crystal & space group & system & functional & remark & result \\
\hline
MnCoPdNi & P4$_2$/mmc & Al substituting for Co, 1/8 substitution & PBEsol+DMFT & - & largest screened d-shell local moment in the paramagnetic phase 3.758 Bohr magnetons; largest instantaneous d-shell moment m$_{inst}$ 3.875 Bohr magnetons \\
Co$_2$PtNi$_3$Al$_6$ & P2/m & (100) surface, 12.2 Å thick & PBEsol+DMFT & - & largest screened d-shell local moment in the paramagnetic phase 0.438 Bohr magnetons; largest instantaneous d-shell moment m$_{inst}$ 1.447 Bohr magnetons; mass enhancement m*/m 1.479 \\
Fe5Al & P4/mmm & Zn substituting for Al, 1 in 4 & PBEsol+DMFT & - & largest screened d-shell local moment in the paramagnetic phase 1.923 Bohr magnetons; largest instantaneous d-shell moment m$_{inst}$ 2.392 Bohr magnetons \\
MnP-type VS & - & (010) surface, 4.7 Å thick & PBEsol+DMFT & - & largest screened d-shell local moment in the paramagnetic phase 1.646 Bohr magnetons; largest instantaneous d-shell moment m$_{inst}$ 2.252 Bohr magnetons \\
MnCuGa & P-6m2 & (11-20) surface, 6.1 Å thick & PBEsol+DMFT & - & largest screened d-shell local moment in the paramagnetic phase 3.539 Bohr magnetons; largest instantaneous d-shell moment m$_{inst}$ 3.680 Bohr magnetons \\
ε-Fe$_5$Al$_8$ & - & - & PBEsol+DMFT & - & largest screened d-shell local moment in the paramagnetic phase 1.260 Bohr magnetons; largest instantaneous d-shell moment m$_{inst}$ 2.028 Bohr magnetons \\
ReB2-type RuB$_2$ & - & (10-10) surface, 5.0 Å thick & PBEsol+DMFT & - & largest screened d-shell local moment in the paramagnetic phase 0.138 Bohr magnetons; largest instantaneous d-shell moment m$_{inst}$ 1.521 Bohr magnetons; mass enhancement m*/m 1.157 \\
Fe3Sn & P63/mmc & - & PBEsol+DMFT & - & largest screened d-shell local moment in the paramagnetic phase 1.656 Bohr magnetons; largest instantaneous d-shell moment m$_{inst}$ 2.253 Bohr magnetons \\
CsCl-type VRu & - & - & PBEsol+DMFT & - & largest screened d-shell local moment in the paramagnetic phase 0.427 Bohr magnetons; largest instantaneous d-shell moment m$_{inst}$ 1.878 Bohr magnetons; mass enhancement m*/m 1.364 \\
HfTaFe$_4$ & F-43m & Al substituting for Fe, 1/16 substitution & PBEsol+DMFT & - & largest screened d-shell local moment in the paramagnetic phase 0.907 Bohr magnetons; largest instantaneous d-shell moment m$_{inst}$ 2.009 Bohr magnetons \\
MnNi6Sb & P-6m2 & Mg substituting for Mn, 25% Mg & PBEsol+DMFT & not the ground state & largest screened d-shell local moment in the paramagnetic phase 3.648 Bohr magnetons; largest instantaneous d-shell moment m$_{inst}$ 3.785 Bohr magnetons \\
CrAs2 & Cmc21 & - & PBEsol+DMFT & - & largest screened d-shell local moment in the paramagnetic phase 0.495 Bohr magnetons; largest instantaneous d-shell moment m$_{inst}$ 2.029 Bohr magnetons; mass enhancement m*/m 1.550 \\
MgCr6P4 & P-6m2 & neutral Cr-on-P antisite (6-fold site), 33-atom cell & PBEsol+DMFT & - & largest screened d-shell local moment in the paramagnetic phase 0.688 Bohr magnetons; largest instantaneous d-shell moment m$_{inst}$ 2.061 Bohr magnetons \\
TaCo$_6$Al & P-6m2 & - & PBEsol+DMFT & - & largest screened d-shell local moment in the paramagnetic phase 0.391 Bohr magnetons; largest instantaneous d-shell moment m$_{inst}$ 1.476 Bohr magnetons \\
Sr$_3$VSi$_2$O$_8$ & P-3m1 & neutral Sr vacancy defect (6-fold site), periodic cell with 42 atoms & PBEsol+DMFT & - & largest screened d-shell local moment in the paramagnetic phase 2.942 Bohr magnetons; largest instantaneous d-shell moment m$_{inst}$ 3.017 Bohr magnetons \\
HfZrMoIr & F-43m & - & PBEsol+DMFT & - & largest screened d-shell local moment in the paramagnetic phase 0.203 Bohr magnetons; largest instantaneous d-shell moment m$_{inst}$ 1.690 Bohr magnetons \\